rhombohedral Al$_{5}$As$_{2}$In$_{2}$P$_{5}$ [R3m], neutral vacancy on the As sublattice (site 2 of 2), simulation box of 42 atoms by HSE06 hybrid DFT → calculated largest energy gap near the Fermi level 0.699 eV, calculated gap between the highest occupied and lowest unoccupied levels 0.000 eV, total magnetic moment per cell 1 Bohr magnetons, maximum atom-resolved spin moment 0.073 Bohr magnetons
Rb2ReBr6 [Fm-3m] by r²SCAN+rVV10 (remark: not the ground state) → calculated largest energy gap near the Fermi level 1.703 eV, calculated gap between the highest occupied and lowest unoccupied levels 1.703 eV
monoclinic O$_{2}$Pb [C2/m], (100) face, t$_{film}$ = 7.8 Å by HISS → calculated lowest direct band-gap energy E$_{dir}$ 2.010 eV
Cs2KNiF6 [Fm-3m], (110) surface, 9.4 Å film by HSE06 hybrid DFT (remark: doubtful) → calculated energy gap 1.2 eV
Ga2AlN3 [P-4m2], As substituting for N (site 1 of 3), 1 in 24 by r2SCAN meta-GGA → unit-cell parameter a 3.193 Å, unit-cell parameter c 13.44 Å, mean distance between the dopant and its 4 nearest neighbours 2.235 Å, change in average atomic volume 3.280 %
orthorhombic MoNbSi [Pnma] by DFT (PBEsol) → N(E) within ~0.4 eV of E$_{F}$ 0.675 states/eV per atom, shear modulus (VRH average) 101.9 GPa, Hill Young's modulus E$_{H}$ 266.1 GPa, VRH Poisson's ratio 0.306, polycrystalline longitudinal elastic wave velocity v$_{l}$ 6.796 km/s, transverse elastic wave velocity in the polycrystal 3.593 km/s
Zr3Au2Zn4 [C2/m], (001) surface, 21.0 Å film by r2SCAN meta-GGA → mean nearest-neighbour distance 2.686 Å, film thickness measured between the outermost atomic centers 19.46 Å, minimum interatomic distance 2.536 Å
BaAl2S4 [P4/nbm] by HSE06 hybrid DFT → calculated energy gap 4.9 eV; vs expt.: BaAl2S4 (cubic, Pa-3): band gap = 4.1 eV
ThPtAl [P-62m] by HSE06 hybrid DFT (remark: doubtful: it includes the strain energy of another functional's geometry) → enthalpy of formation -1.2 eV per atom
tetragonal BBi$_{2}$Sc$_{4}$ [I4/mmm], (001) face, t$_{film}$ = 15.0 Å by r2SCAN meta-GGA → surface energy γ 0.5 J m-2
cubic Co$_{2}$GaGe [Fm$\bar{3}$m], (110) face, t$_{film}$ = 8.1 Å by HSE12s (remark: doubtful: the cells may be in different spin or electronic states, so their differences needn't come from the stated change) → E$_{vac}$ − E$_{F}$ 4.1 eV
tetragonal Hg$_{5}$SeTe$_{4}$ [I$\bar{4}$] by r2SCAN meta-GGA → unit-cell parameter a 10.26 Å, unit-cell parameter c 6.499 Å, density 7.725 g/cm^3, mean nearest-neighbour distance 2.767 Å, minimum interatomic distance 2.700 Å
Ir4Pt2AlCo5 [I4/mmm] by PET-OMat-S (machine-learned potential) → shear modulus (VRH average) 112.6 GPa, Hill Young's modulus E$_{H}$ 273.6 GPa, highest Gamma-point phonon wavenumber of the calculated cell 329.2 cm^-1, excess enthalpy over a mechanical mixture of P4/mmm Ir$_{2}$PtAl$_{3}$ and P4/mmm Ir$_{2}$PtCo$_{3}$ 28.21 meV atom⁻¹, VRH Poisson's ratio 0.214, polycrystalline longitudinal elastic wave velocity v$_{l}$ 4.449 km/s
hexagonal AlCe$_{3}$CoS$_{7}$ [P6$_{3}$], neutral interstitial F, simulation box of 24 atoms by optB88-vdW → N(E) within ~0.4 eV of E$_{F}$ 1.580 states/eV per atom, degree of spin polarisation around E$_{F}$ 71.12 %, total magnetic moment per cell 6.999 Bohr magnetons, maximum atom-resolved spin moment 1.269 Bohr magnetons
tetragonal AuGa$_{5}$Te$_{8}$ [P$\bar{4}$2m], Bi substituting for Te (next to 1 Au and 2 Ga), 3.12% Bi-doped by r2SCAN meta-GGA → unit-cell parameter a 5.950 Å, unit-cell parameter c 12.33 Å, mean distance between the dopant and its 3 nearest neighbours 2.746 Å, change in average atomic volume 0.139 %
tetragonal Mg$_{2}$ZnZr$_{2}$ [I4/mmm] by DFT (PBEsol) → wavenumber of the lowest-lying optical phonon at the Brillouin zone centre (negative if imaginary) 92.16 cm^-1